Simulation summary

HSE predicts that SnSr [#63] has a calculated E_gap of 0.00 eV.
r²SCAN predicts that Sc7C2O6 [Fm-3m] has a calculated E_gap of 0.00 eV.